Simulation summary

With LAK on r2SCAN geometries, we obtain for an O atom (neighbours In at 2.16 Å (which has 5 O), In at 2.17 Å (4 O), In at 2.25 Å (6 O), In at 2.33 Å (6 O); 2.86 Å from the defect) at an O vacancy (charge +1; the missing O was bonded to 3 In and 1 Zn; nearest metals Zn at 2.0 Å, In at 2.1 Å, In at 2.5 Å, In at 3.0 Å and Zn at 3.6 Å) in a-InGaZnO (In:Ga:Zn = 4:2:3) (remark: a learned potential made the glass; it may ionize in a larger cell; this form is never the stable one in HSE06) a site-projected s spin magnetisation (PAW sphere) of 0.010 electrons and a p-orbital spin population in the atom's PAW sphere of 0.061 electrons. Calculations on a Zn atom (neighbours O at 1.92, 1.93, 1.99 and 2.00 Å; H at 2.12 Å; nearest metal Zn at 2.69 Å; 2.12 Å from the defect) at interstitial H (charge 0; as H on metal; nearest metals Zn at 1.7 Å, Zn at 1.8 Å, Zn at 2.1 Å, Zn at 3.0 Å and Zn at 3.1 Å) in amorphous In-Zn oxide (In:Zn = 1:5) with HSE06 on r2SCAN geometries (remark: a learned potential made the glass; the structure isn't a minimum in HSE06; this form is never the stable one in HSE06) yield a site-projected s spin magnetisation (PAW sphere) of -0.007 electrons, a p-orbital spin population in the atom's PAW sphere of -0.007 electrons and a spin-up minus spin-down d occupation in the atom's PAW sphere of 0.027 electrons. With DFT (r2SCAN), we obtain for a Zn atom (neighbours O at 1.93, 1.96, 2.00 and 2.03 Å; nearest metal Zn at 2.91 Å; 5.93 Å from the defect) at an O vacancy holding one H (charge 0; as H on metal; the missing O was bonded to 1 Ga and 2 Zn; nearest metals Ga at 1.6 Å, Zn at 2.1 Å, Zn at 2.9 Å, Zn at 3.1 Å and Zn at 3.5 Å) in non-crystalline Ga-Zn oxide of metal composition Ga:Zn = 1:5 (remark: a learned potential made the glass; this form is never the stable one in HSE06) a site-projected s spin magnetisation (PAW sphere) of 0.002 electrons, a p-orbital spin population in the atom's PAW sphere of 0.001 electrons and a spin-up minus spin-down d occupation in the atom's PAW sphere of 0.001 electrons. With HSE06 on r2SCAN geometries, we obtain for an O atom (neighbours Ga at 1.87 Å (which has 4 O), In at 2.14 Å (5 O), In at 2.20 Å (4 O); 3.39 Å from the defect) at an O vacancy holding one H (charge 0; as H on metal; the missing O was bonded to 1 In, 1 Ga and 1 Zn; nearest metals Zn at 1.7 Å, Ga at 1.9 Å, In at 2.8 Å, Ga at 3.2 Å and Zn at 3.7 Å) in low-density a-InGaZnO$_{4}$ model with ρ = 4.75 g·cm⁻³ (remark: a learned potential made the glass; it may ionize in a larger cell; this form is never the stable one in HSE06) a site-projected s spin magnetisation (PAW sphere) of 0.010 electrons and a p-orbital spin population in the atom's PAW sphere of 0.032 electrons. With HSE06 on r2SCAN geometries, we obtain for an O atom (neighbours Ga at 1.93 Å (which has 3 O), Zn at 1.96 Å (3 O), Zn at 2.01 Å (4 O), Zn at 2.18 Å (6 O); 2.59 Å from the defect) at an O vacancy holding one H (charge 0; as H on metal; the missing O was bonded to 2 Ga and 2 Zn; nearest metals Ga at 1.8 Å, Ga at 1.8 Å, Zn at 2.3 Å, Zn at 2.3 Å and Zn at 3.5 Å) in non-crystalline Ga-Zn oxide of metal composition Ga:Zn = 1:1 (remark: a learned potential made the glass; this form is never the stable one in HSE06) a site-projected s spin magnetisation (PAW sphere) of 0.008 electrons and a p-orbital spin population in the atom's PAW sphere of 0.059 electrons. With HSE06 on r2SCAN geometries, we obtain for a Ga atom (neighbours O at 1.85, 1.88 and 1.90 Å; nearest metal Ga at 2.97 Å; 1.68 Å from the defect) with the most spin in its sphere at an O vacancy (charge +1; the missing O was bonded to 3 Ga; nearest metals Ga at 1.7 Å, Ga at 1.8 Å, Ga at 2.3 Å, Ga at 3.4 Å and Ga at 3.4 Å) in non-crystalline Ga-Zn oxide of metal composition Ga:Zn = 5:1 (remark: a learned potential made the glass; this form is never the stable one in HSE06) a site-projected s spin magnetisation (PAW sphere) of 0.110 electrons, a p-orbital spin population in the atom's PAW sphere of 0.109 electrons and a spin-up minus spin-down d occupation in the atom's PAW sphere of 0.013 electrons. Calculations on a Ga atom (neighbours O at 1.87, 1.88, 1.88, 1.93 and 2.11 Å; nearest metal Ga at 3.12 Å; 5.09 Å from the defect) at an O vacancy holding one H (charge 0; as H on metal; the missing O was bonded to 3 In and 1 Ga; nearest metals In at 1.6 Å, Ga at 2.2 Å, In at 2.3 Å, In at 3.3 Å and Ga at 3.6 Å) in non-crystalline In-Ga oxide of metal composition In:Ga = 1:1 with LAK on r2SCAN geometries (remark: a learned potential made the glass; this form is never the stable one in HSE06) yield a site-projected s spin magnetisation (PAW sphere) of 0.001 electrons, a p-orbital spin population in the atom's PAW sphere of 0.002 electrons and a spin-up minus spin-down d occupation in the atom's PAW sphere of 0.001 electrons. Calculations on a Ga atom (neighbours O at 1.83, 1.86, 1.87 and 1.91 Å; nearest metal Zn at 2.84 Å; 3.62 Å from the defect) at an O vacancy (charge +1; the missing O was bonded to 1 Ga and 2 Zn; nearest metals Zn at 1.6 Å, Ga at 1.8 Å, Zn at 2.4 Å, Ga at 3.2 Å and Zn at 3.4 Å) in amorphous Ga-Zn oxide (Ga:Zn = 1:2) with LAK on r2SCAN geometries (remark: a learned potential made the glass; this form is never the stable one in HSE06) yield a site-projected s spin magnetisation (PAW sphere) of -0.001 electrons, a p-orbital spin population in the atom's PAW sphere of -0.001 electrons and a spin-up minus spin-down d occupation in the atom's PAW sphere of 0.000 electrons. With DFT (r2SCAN), we obtain for a Ga atom (neighbours O at 1.83, 1.87 and 1.87 Å; nearest metal Ga at 2.88 Å; 1.87 Å from the defect) with the most spin in its sphere at an O vacancy holding one H (charge 0; as H on metal; the missing O was bonded to 1 In and 2 Ga; nearest metals Ga at 1.6 Å, Ga at 1.9 Å, In at 2.5 Å, Zn at 3.3 Å and In at 3.5 Å) in a-InGaZnO (In:Ga:Zn = 1:3:2) (remark: a learned potential made the glass; it may ionize in a larger cell; this form is never the stable one in HSE06) a site-projected s spin magnetisation (PAW sphere) of 0.126 electrons, a p-orbital spin population in the atom's PAW sphere of 0.108 electrons and a spin-up minus spin-down d occupation in the atom's PAW sphere of 0.004 electrons. With DFT (r2SCAN), we obtain for an In atom (neighbours O at 2.05, 2.07, 2.23 and 2.52 Å; nearest metal Ga at 2.96 Å; 2.4 Å from the defect) with the most spin in its sphere at an O vacancy holding one H (charge 0; as H on metal; the missing O was bonded to 2 In, 1 Ga and 1 Zn; nearest metals Ga at 1.9 Å, In at 2.4 Å, Zn at 2.5 Å, In at 2.6 Å and In at 3.6 Å) in a-InGaZnO (In:Ga:Zn = 3:2:1) (remark: a learned potential made the glass; it may ionize in a larger cell; this form is never the stable one in HSE06) a site-projected s spin magnetisation (PAW sphere) of 0.162 electrons, a p-orbital spin population in the atom's PAW sphere of 0.100 electrons and a spin-up minus spin-down d occupation in the atom's PAW sphere of 0.001 electrons. With DFT (r2SCAN), we obtain for an In atom (neighbours O at 2.02, 2.08, 2.11, 2.14 and 2.57 Å; nearest metal Zn at 3.06 Å; 5.0 Å from the defect) at an O vacancy (charge +1; the missing O was bonded to 2 In and 1 Ga; nearest metals In at 2.1 Å, Ga at 2.5 Å, In at 2.6 Å, Zn at 3.1 Å and In at 4.0 Å) in a-InGaZnO (In:Ga:Zn = 1:1:2) (remark: a learned potential made the glass; this form is never the stable one in HSE06) a site-projected s spin magnetisation (PAW sphere) of 0.002 electrons, a p-orbital spin population in the atom's PAW sphere of 0.000 electrons and a spin-up minus spin-down d occupation in the atom's PAW sphere of 0.000 electrons. With HSE06 on r2SCAN geometries, we obtain for an O atom (neighbours Ga at 1.81 Å (which has 3 O), Ga at 1.98 Å (6 O), In at 2.02 Å (6 O); 3.26 Å from the defect) at an O vacancy (charge +1; the missing O was bonded to 2 In and 1 Ga; nearest metals Ga at 1.9 Å, In at 2.1 Å, In at 2.7 Å, Ga at 3.5 Å and Ga at 3.5 Å) in non-crystalline In-Ga oxide of metal composition In:Ga = 1:2 (remark: a learned potential made the glass; this form is never the stable one in HSE06) a site-projected s spin magnetisation (PAW sphere) of 0.003 electrons and a p-orbital spin population in the atom's PAW sphere of 0.056 electrons. With DFT (r2SCAN), we obtain for an O atom (neighbours Zn at 2.01 Å (which has 4 O), Zn at 2.03 Å (4 O), In at 2.20 Å (5 O), In at 2.32 Å (6 O); 3.14 Å from the defect) at an O vacancy (charge +1; the missing O was bonded to 4 Zn; nearest metals Zn at 1.9 Å, Zn at 2.1 Å, Zn at 2.3 Å, Zn at 2.4 Å and Zn at 3.4 Å) in amorphous In-Zn oxide (In:Zn = 1:3) (remark: a learned potential made the glass; the structure isn't a minimum in HSE06; it may ionize in a larger cell; this form is never the stable one in HSE06) a site-projected s spin magnetisation (PAW sphere) of 0.004 electrons and a p-orbital spin population in the atom's PAW sphere of 0.028 electrons. With HSE06 on r2SCAN geometries, we obtain for a Zn atom (neighbours O at 1.91, 2.00, 2.10 and 2.11 Å; H at 1.80 Å; nearest metal In at 3.05 Å; 1.8 Å from the defect) at interstitial H (charge 0; as H on metal; nearest metals Zn at 1.7 Å, Zn at 1.8 Å, Zn at 2.5 Å, Zn at 3.1 Å and In at 3.3 Å) in amorphous In-Zn oxide (In:Zn = 1:2) (remark: a learned potential made the glass; the structure isn't a minimum in HSE06; this form is never the stable one in HSE06) a site-projected s spin magnetisation (PAW sphere) of -0.014 electrons, a p-orbital spin population in the atom's PAW sphere of -0.010 electrons and a spin-up minus spin-down d occupation in the atom's PAW sphere of 0.070 electrons. Calculations on an In atom (neighbours O at 2.07, 2.11, 2.21, 2.27, 2.35 and 2.58 Å; nearest metal Zn at 3.04 Å; 5.05 Å from the defect) at an O vacancy holding one H (charge 0; as H on metal; the missing O was bonded to 1 In, 1 Ga and 1 Zn; nearest metals Ga at 1.8 Å, Zn at 1.9 Å, In at 2.7 Å, Zn at 3.0 Å and Zn at 3.3 Å) in a-InGaZnO (In:Ga:Zn = 2:1:2) with DFT (r2SCAN) (remark: a learned potential made the glass; it may ionize in a larger cell; this form is never the stable one in HSE06) yield a site-projected s spin magnetisation (PAW sphere) of 0.003 electrons, a p-orbital spin population in the atom's PAW sphere of 0.002 electrons and a spin-up minus spin-down d occupation in the atom's PAW sphere of 0.001 electrons. With LAK on r2SCAN geometries, we obtain for an In atom (neighbours O at 2.07, 2.10, 2.21, 2.21 and 2.21 Å; nearest metal Ga at 3.01 Å; 4.43 Å from the defect) at an O vacancy (charge +1; the missing O was bonded to 1 Ga and 3 Zn; nearest metals Zn at 1.7 Å, Zn at 1.7 Å, Zn at 2.5 Å, Ga at 2.8 Å and Zn at 3.1 Å) in a-InGaZnO (In:Ga:Zn = 1:3:6) (remark: a learned potential made the glass; this form is never the stable one in HSE06) a site-projected s spin magnetisation (PAW sphere) of 0.001 electrons, a p-orbital spin population in the atom's PAW sphere of -0.001 electrons and a spin-up minus spin-down d occupation in the atom's PAW sphere of 0.000 electrons. With HSE06 on r2SCAN geometries, we obtain for an O atom (neighbours Ga at 1.85 Å (which has 4 O), Ga at 1.87 Å (3 O), In at 2.14 Å (6 O); 2.6 Å from the defect) at an O vacancy (charge +1; the missing O was bonded to 3 Ga; nearest metals Ga at 1.5 Å, Ga at 2.4 Å, Ga at 2.7 Å, Ga at 2.8 Å and Ga at 3.1 Å) in non-crystalline In-Ga oxide of metal composition In:Ga = 1:5 (remark: a learned potential made the glass; it may ionize in a larger cell; this form is never the stable one in HSE06) a site-projected s spin magnetisation (PAW sphere) of 0.014 electrons and a p-orbital spin population in the atom's PAW sphere of 0.045 electrons. With LAK on r2SCAN geometries, we obtain for an O atom (neighbours Ga at 1.81 Å (which has 4 O), Ga at 1.87 Å (5 O), Zn at 2.13 Å (4 O); 2.39 Å from the defect) at interstitial H (charge 0; as H on metal; nearest metals Zn at 1.8 Å, Zn at 1.9 Å, Zn at 2.8 Å, Zn at 3.1 Å and Ga at 3.3 Å) in non-crystalline Ga-Zn oxide of metal composition Ga:Zn = 2:1 (remark: a learned potential made the glass; this form is never the stable one in HSE06) a site-projected s spin magnetisation (PAW sphere) of 0.004 electrons and a p-orbital spin population in the atom's PAW sphere of 0.051 electrons. Calculations on a Zn atom (neighbours O at 1.92, 1.98, 2.01 and 2.04 Å; H at 1.70 Å; nearest metal Ga at 3.03 Å; 1.7 Å from the defect) at interstitial H (charge 0; as H on metal; nearest metals Zn at 1.7 Å, In at 2.0 Å, Zn at 2.8 Å, Zn at 2.9 Å and Zn at 3.0 Å) in a-InGaZnO (In:Ga:Zn = 2:1:3) with HSE06 on r2SCAN geometries (remark: a learned potential made the glass; the structure isn't a minimum in HSE06; this form is never the stable one in HSE06) yield a site-projected s spin magnetisation (PAW sphere) of -0.014 electrons, a p-orbital spin population in the atom's PAW sphere of -0.004 electrons and a spin-up minus spin-down d occupation in the atom's PAW sphere of 0.073 electrons. Calculations on an In atom (neighbours O at 2.07, 2.10, 2.15, 2.16 and 2.17 Å; nearest metal Zn at 2.97 Å; 5.2 Å from the defect) at an O vacancy (charge +1; the missing O was bonded to 2 In and 2 Zn; nearest metals Zn at 2.0 Å, Zn at 2.0 Å, In at 2.5 Å, In at 2.7 Å and Zn at 2.8 Å) in amorphous In-Ga-Zn oxide (In:Ga:Zn = 5:1:3) with DFT (r2SCAN) (remark: a learned potential made the glass; it may ionize in a larger cell; this form is never the stable one in HSE06) yield a site-projected s spin magnetisation (PAW sphere) of 0.003 electrons, a p-orbital spin population in the atom's PAW sphere of 0.002 electrons and a spin-up minus spin-down d occupation in the atom's PAW sphere of 0.000 electrons. Calculations on an O atom (neighbours Ga at 1.86 Å (which has 3 O), Ga at 1.93 Å (5 O), Ga at 1.95 Å (6 O); 2.8 Å from the defect) at an O vacancy holding one H (charge 0; as H on metal; the missing O was bonded to 3 Ga; nearest metals Ga at 1.7 Å, Ga at 1.8 Å, Ga at 1.9 Å, Ga at 3.3 Å and Ga at 3.3 Å) in amorphous Ga2O3 with LAK on r2SCAN geometries (remark: a learned potential made the glass; this form is never the stable one in HSE06) yield a site-projected s spin magnetisation (PAW sphere) of 0.008 electrons and a p-orbital spin population in the atom's PAW sphere of 0.073 electrons. Calculations on an In atom (neighbours O at 2.10, 2.12, 2.13 and 2.14 Å; nearest metal Zn at 3.22 Å; 2.0 Å from the defect) with the most spin in its sphere at an O vacancy (charge +1; the missing O was bonded to 2 In and 2 Zn; nearest metals Zn at 1.9 Å, In at 2.0 Å, In at 2.1 Å, Zn at 2.3 Å and Zn at 3.1 Å) in amorphous In-Zn oxide (In:Zn = 1:1) with HSE06 on r2SCAN geometries (remark: a learned potential made the glass; it may ionize in a larger cell; this form is never the stable one in HSE06) yield a site-projected s spin magnetisation (PAW sphere) of 0.045 electrons, a p-orbital spin population in the atom's PAW sphere of 0.034 electrons and a spin-up minus spin-down d occupation in the atom's PAW sphere of 0.011 electrons. With LAK on r2SCAN geometries, we obtain for a Zn atom (neighbours O at 1.95, 1.95, 2.13 and 2.28 Å; nearest metal Zn at 2.93 Å; 2.0 Å from the defect) at an O vacancy (charge +1; the missing O was bonded to 1 In, 1 Ga and 1 Zn; nearest metals In at 1.9 Å, Zn at 2.0 Å, Ga at 2.7 Å, Zn at 3.4 Å and Ga at 3.5 Å) in a-InGaZnO (In:Ga:Zn = 1:2:1) (remark: a learned potential made the glass; it may ionize in a larger cell; this form is never the stable one in HSE06) a site-projected s spin magnetisation (PAW sphere) of 0.032 electrons, a p-orbital spin population in the atom's PAW sphere of 0.024 electrons and a spin-up minus spin-down d occupation in the atom's PAW sphere of 0.005 electrons. With DFT (r2SCAN), we obtain for an In atom (neighbours O at 2.07, 2.09, 2.14, 2.15 and 2.46 Å; nearest metal In at 3.27 Å; 4.1 Å from the defect) at an O vacancy holding one H (charge 0; as H on metal; the missing O was bonded to 2 Ga and 1 Zn; nearest metals Zn at 2.1 Å, In at 2.1 Å, In at 2.5 Å, Ga at 3.2 Å and Ga at 3.6 Å) in a-InGaZnO (In:Ga:Zn = 2:3:1) (remark: a learned potential made the glass; this form is never the stable one in HSE06) a site-projected s spin magnetisation (PAW sphere) of 0.003 electrons, a p-orbital spin population in the atom's PAW sphere of 0.000 electrons and a spin-up minus spin-down d occupation in the atom's PAW sphere of 0.000 electrons.